Computed values

## Li2Mg2NP (space group R3m)
PBEsol results
mean electron effective mass: 0.19 m_e

## LaO$_{7}$ScSi$_{2}$ (space group C2, no. 5)
PBE results
mean electron effective mass: 2.48 m_e

## Sn2S3Se (space group Pm), +3% biaxial strain in the (100) plane
LDA results
remark: doubtful
mean electron effective mass: 0.30 m_e

## LuNbO$_{8}$TaY (space group P2, no. 3)
PBEsol results
mean electron effective mass: 2.71 m_e

## Mo$_{2}$SSe$_{3}$, freestanding sheet, isotropic in-plane strain of -1.5%
GFN1-xTB (tight binding) results
mean electron effective mass: 0.62 m_e

## In$_{4}$SSe$_{3}$ (space group P3m1, no. 156)
PBEsol+D3(BJ) results
mean electron effective mass: 0.07 m_e

## InBNAs (space group P-6m2)
LDA results
mean electron effective mass: 0.17 m_e

## GeSSe$_{3}$Sn (space group P3m1, no. 156)
r2SCAN+D3(BJ) results
mean electron effective mass: 0.38 m_e

## CdLiO$_{4}$P (space group Pnma, no. 62), [100] axis strained uniaxially by -2.25%
PBEsol results
mean electron effective mass: 0.44 m_e

## delafossite AgAlO2 (space group R-3m)
r2SCAN results
mean electron effective mass: 0.33 m_e

## Bi$_{4}$GeSnTe$_{8}$, freestanding sheet, isotropic in-plane strain of +1.2%
r2SCAN results
mean electron effective mass: 0.12 m_e

## Pb4SSeTe2, sheet
LDA results
mean electron effective mass: 3.16 m_e

## GeSi$_{5}$ (space group Imm2, no. 44), [100]–[001] shear strain: +3.6%
PBE results
mean electron effective mass: 0.29 m_e

## Na2HgO2 (space group I4/mmm)
LDA results
mean electron effective mass: 0.59 m_e

## LiInCo4Se8 (space group F-43m)
r2SCAN results
mean electron effective mass: 0.33 m_e

## Y2ScGaN4 (space group P2/m)
PBE results
mean electron effective mass: 0.22 m_e

## LiNaS$_{2}$ (space group P6$_{3}$/mmc, no. 194), (0001)-plane biaxial strain: -3%
PBEsol results
mean electron effective mass: 0.34 m_e

## orthorhombic tin monoselenide (space group Pnma, no. 62), (100)-plane biaxial strain: -1.2%
PBEsol results
remark: doubtful
mean electron effective mass: 0.19 m_e

## ClCsGeI$_{2}$ (space group Pmm2, no. 25)
optB88-vdW results
mean electron effective mass: 0.16 m_e

## CdS$_{5}$Zn$_{4}$ (space group R3m, no. 160)
PBE results
mean electron effective mass: 0.16 m_e

## GeN$_{8}$SiSn$_{2}$Zn$_{4}$ (space group P1, no. 1)
r2SCAN results
mean electron effective mass: 0.16 m_e

## LuS$_{4}$V (space group I4$_{1}$/amd, no. 141), -3% [110] uniaxial strain, lateral dimensions fixed
r2SCAN results
mean electron effective mass: 0.59 m_e

## BN (boron nitride) (space group P6$_{3}$/mmc, no. 194), under biaxial strain of +1% in the (0001) plane, other dimensions fixed
LDA results
mean electron effective mass: 0.48 m_e

## Sr2HfTiO6 (space group P4/mmm), +1% uniaxial strain along [100], other dimensions held
PBE+U results
mean electron effective mass: 0.66 m_e